Simulation summary

Crystal	Space group	System	Method	Result
monoclinic BiBaO3(001) surface	C2/m, monoclinic	terminated by half a layer of Bi over 2 O	r2SCAN meta-GGA	outer atoms move out from slab middle (Bi) -0.14 Å
ordered Cd0.5Zn0.5Te(11-20) surface	R3m, rhombohedral	terminated by CdZnTe2 over CdZnTe2	r2SCAN+rVV10	outer atoms move out from slab middle (Zn) -0.67 Å; outer atoms move out from slab middle (Cd) -0.47 Å
rubidium copper uranium sulfide RbCuUS3	Cmcm, orthorhombic	(010) face, terminated by Rb over 2 S	r2SCAN meta-GGA	outer atoms move out from slab middle (Rb) -0.41 Å
Sc2Mn3Ru intermetallic	C2/m, monoclinic	(20-1) face, terminated by half a layer of Mn over Sc	r2SCAN meta-GGA	outer atoms move out from slab middle (Mn) 0.06 Å
bismuth zinc vanadium oxide BiZn2VO6	P-1, triclinic	(010) face, terminated by O over ZnO	r2SCAN meta-GGA	outer atoms move out from slab middle (O) -0.13 Å
copper iridium oxide CuIrO4	Cmmm, orthorhombic	(010) face, terminated by O over CuIrO2	r2SCAN meta-GGA	outer atoms move out from slab middle (O) 0.06 Å
Ba2In intermetallic	Pnma, orthorhombic	(100) face, terminated by Ba over Ba and In	r2SCAN meta-GGA	outer atoms move out from slab middle (Ba) -0.13 Å
CeTl2P2S7(10-2) surface	P21/c, monoclinic	terminated by Tl over S	r2SCAN+rVV10	outer atoms move out from slab middle (Tl) -0.34 Å